Simulation summary

r²SCAN+rVV10 predicts that a rock-salt InTe(111)/rhombohedral Bi(0001) stack has an interface separation energy of 0.717 J/m2, a minimum distance across the interface d$_{min}$ of 3.32 angstrom and a work function of InTe minus that of Bi of 0.00135 eV.
r²SCAN+rVV10 with HSE06 band edges gives tetragonal GeO$_{2}$(110)/tetragonal Ba$_{2}$CaWO$_{6}$(110) a VBO (GeO$_{2}$ − Ba$_{2}$CaWO$_{6}$) of -0.215 eV and a CBO (GeO$_{2}$ − Ba$_{2}$CaWO$_{6}$) of -0.710 eV.
r²SCAN predicts that the interface between NbRh and Al$_{2}$O$_{3}$ (remark: a learned potential made the glass) has a vacuum work function of the separated metal slab of 4.07 eV and a work of adhesion W$_{ad}$ for rigid separation of 2.04 J/m2.
r²SCAN+rVV10 gives a hexagonal Ho(0001)/orthorhombic TiSi(001) stack, lattice match 2 an interface separation energy of 3.15 J/m2, a minimum distance across the interface d$_{min}$ of 2.87 angstrom and a work function of Ho minus that of TiSi of -0.708 eV.
r²SCAN+rVV10 predicts that a MoTeSe/PdSe$_{2}$ heterobilayer has an adhesion energy of 16.4 meV/Å², a d$_{int}$ of 3.29 angstrom and an interface dipole Δ of -0.0154 eV.
r²SCAN+rVV10 predicts that a two-layer FeI$_{2}$ slab (remark: this method failed a lab check: normal stiffness) has an out-of-plane interlayer stiffness of 38.2 GPa/nm.
r²SCAN+rVV10 gives the interface between Pt(001) and rock salt-structured BaO(110) (remark: this method failed a lab check: a work of adhesion's change between two substrates) a work of interfacial separation per unit area of 1.63 J/m2, an interfacial work of adhesion (bounded above by 2γ of the metal) of 1.63 J/m2 and a contact angle θ of 110 °.
r²SCAN+rVV10 gives a fcc Pt(111)/L12 HfIr$_{3}$(111) stack an interface separation energy of 5.24 J/m2, a minimum distance across the interface d$_{min}$ of 2.72 angstrom and a work function of Pt minus that of HfIr$_{3}$ of 0.942 eV.
r²SCAN gives Ni$_{2}$ZrGe [#62] a smallest supercell area lattice-matched to diamond(001) within 2% of 63 Å² and a film strain on (001) diamond in the best-matching simple epitaxial relationship of 20.8 %.
r²SCAN+rVV10 predicts that I4/mmm In(110) on Pm-3m TmTl(100), fit 2 has an interface separation energy of 2.28 J/m2, a minimum distance across the interface d$_{min}$ of 3.14 angstrom and a work function of In minus that of TmTl of 0.617 eV.
r²SCAN+rVV10 predicts that I4/mmm La2BiO2(101) on P-3m1 Ce2N2Se(01-11) (remark: this method failed a lab check: work of separation) has an interface separation energy of 1.40 J/m2.
r²SCAN+rVV10 with HSE06 band edges predicts that P4/nmm LaOF(100) on Cmcm CaPtO3(110) has a VBO (LaOF − CaPtO$_{3}$) of -1.17 eV and a CBO (LaOF − CaPtO$_{3}$) of 2.11 eV.
r²SCAN+rVV10 gives a fcc Al(100)/chalcopyrite CuInTe$_{2}$(001) stack, lattice match 2 (remark: this method failed a lab check: work of separation) an interface separation energy of 1.13 J/m2.
r²SCAN+rVV10 gives a monoclinic Pt$_{3}$Si(110)/cubic BaSe(100) stack a minimum distance across the interface d$_{min}$ of 2.57 angstrom and an interface dipole Δ of 2.54 eV.
HSE06 with spin-orbit coupling where it matters, at 300 K predicts that Ga$_{4}$SiO$_{8}$ [#12] has a HSE06 electron DOS mass of 0.33 m_e.
r²SCAN+rVV10 gives a β-W(110)/cubic Lu$_{2}$O$_{3}$(110) stack (remark: this method failed a lab check: work of separation) an interface separation energy of 2.45 J/m2.
r²SCAN+rVV10 with HSE06 band edges predicts that rhombohedral SrCN$_{2}$(11$\bar{2}$0)/tetragonal CuInSe$_{2}$(101), lattice match 2 has a VBO (SrCN$_{2}$ − CuInSe$_{2}$) of -1.23 eV and a CBO (SrCN$_{2}$ − CuInSe$_{2}$) of 2.43 eV.
r²SCAN+rVV10 gives a cubic PbS(110)/monoclinic BaBiO$_{3}$(010) stack, lattice match 3 an interface separation energy of 0.930 J/m2, a minimum distance across the interface d$_{min}$ of 1.65 angstrom and an interface dipole Δ of -0.0548 eV.
HSE06 predicts that CdSnP$_{2}$ chalcopyrite has a calculated energy gap of 1.2 eV. Experiment gives it a band gap of 1.2 eV.
r²SCAN+rVV10 with HSE06 band edges predicts that Pnma CaZrO3(100) on R3c BiFeO3(11-20) has a VBO (CaZrO$_{3}$ − BiFeO$_{3}$) of -1.08 eV and a CBO (CaZrO$_{3}$ − BiFeO$_{3}$) of 1.18 eV.
r²SCAN+rVV10 with HSE06 band edges predicts that Pm-3m RbHgF3(110) on Pm-3m RbCaF3(110), fit 2 has a VBO (RbHgF$_{3}$ − RbCaF$_{3}$) of 2.29 eV and a CBO (RbHgF$_{3}$ − RbCaF$_{3}$) of -4.20 eV.
r²SCAN+rVV10 gives a tetragonal Nb$_{4}$O$_{5}$(100)/cubic RuSi(110) stack a minimum distance across the interface d$_{min}$ of 1.67 angstrom and an interface dipole Δ of -0.976 eV.
r²SCAN predicts that the interface between AuCo and Al$_{2}$O$_{3}$ (remark: a learned potential made the glass) has a vacuum work function of the separated metal slab of 4.94 eV and a work of adhesion W$_{ad}$ for rigid separation of 0.681 J/m2.
r²SCAN+rVV10 gives Cmc21 WP2(111) on Pm-3m AuZn(111) an interface separation energy of 1.93 J/m2, a minimum distance across the interface d$_{min}$ of 2.37 angstrom and a work function of WP$_{2}$ minus that of AuZn of 0.213 eV.
r²SCAN+rVV10 gives a half-Heusler YPtSb(100)/cubic BaSnO$_{3}$(100) stack an interface separation energy of 1.87 J/m2, a minimum distance across the interface d$_{min}$ of 2.20 angstrom and an interface dipole Δ of 0.247 eV.
r²SCAN+rVV10 with HSE06 band edges predicts that a cubic TiN(100) contact to cubic CaSe(100), lattice match 2 (remark: this method failed a lab check: a barrier's change between two metals on one substrate) has an electron injection barrier of 0.570 eV and a hole injection barrier of 2.28 eV.
r²SCAN+rVV10 predicts that P-4m2 InGaP2(100) [zincblende (110)] on Fd-3m ZnGa2O4(110), fit 2 has an interface separation energy of 1.28 J/m2, a minimum distance across the interface d$_{min}$ of 1.96 angstrom and an interface dipole Δ of -0.204 eV.
r²SCAN+rVV10 gives a MAX-phase Zr$_{2}$InN(0001)/trigonal ZrSe$_{2}$(0001) stack a minimum distance across the interface d$_{min}$ of 2.58 angstrom and an interface dipole Δ of -0.674 eV.
r²SCAN+rVV10 gives a hexagonal GaN(10$\bar{1}$0)/cubic HfO$_{2}$(111) stack an interface separation energy of 1.75 J/m2, a minimum distance across the interface d$_{min}$ of 1.93 angstrom and an interface dipole Δ of 0.232 eV.
r²SCAN+rVV10 gives a monoclinic ScAl$_{3}$N$_{4}$(010) [wurtzite (11-20)]/hexagonal AlN(11$\bar{2}$0) stack an interface separation energy of 4.95 J/m2, a minimum distance across the interface d$_{min}$ of 1.84 angstrom and an interface dipole Δ of -0.846 eV.
r²SCAN+rVV10 predicts that a rhombohedral RbLaO$_{2}$(0001)/hexagonal MoSe$_{2}$(0001) stack has an interface separation energy of 0.256 J/m2, a minimum distance across the interface d$_{min}$ of 3.46 angstrom and an interface dipole Δ of -2.49 eV.
r²SCAN with HSE06 band edges predicts that Lu$_{3}$Si$_{5}$ on top of Si(001) has an electron injection barrier of 0.0483 eV and a hole injection barrier of 1.07 eV.